First-principles data

DFT (r2SCAN) gives Ba2Ca2Mg15 (space group R-3m) a (ρλ)_max (worst transport axis) of 22.7 ×10⁻¹⁶ Ω m².

r2SCAN+U predicts that BaVF6 (space group P-1) has a Nv at 300 K of 1.4e+21 per cm³, an energy separation to the next valence band of the same spin of 2.37 eV and an absolute energy difference between the majority- and minority-spin VBMs of 2.44 eV.

r2SCAN+U predicts that Ba3TiMo2O9 (space group C2) has a mh* along b of 0.79 m_e, a hole effective mass along a direction 11° from [10−1] of 7.8 m_e and a hole effective mass at 24 degrees from the direction perpendicular to the ab plane of 25 m_e.

DFT (r2SCAN) gives BaCu2SnSe3S (space group P1) a r2SCAN gap without SOC of 1.01 eV. When BaCu2SnSe3S (P31) is measured, the band gap is 1.55 eV.